| formula | symmetry | case | functional | remark | result |
|---|---|---|---|---|---|
| CsMnBr3 | P63/mmc | (10-10) surface, 19.6 Å film | SevenNet-l3i5 (machine-learned potential) | not the ground state | surface energy per unit area 0.04 J m⁻² |
| Sn3Ge8Si | Cm | neutral Sn interstitial, 36-atom cell, from the pure elements | PET-OMat-S (machine-learned potential) | - | ΔE_f 2.23 eV |